ordered Zn<sub>0.5</sub>Hg<sub>0.5</sub>InF<sub>5</sub> (space group No. 2); DFT (r2SCAN) (remark: doubtful: the cell and its end members may not have kept one structure); ΔE<sub>mix</sub> vs. C2/c ZnInF<sub>5</sub> and C2/c HgInF<sub>5</sub> 25.24 meV/atom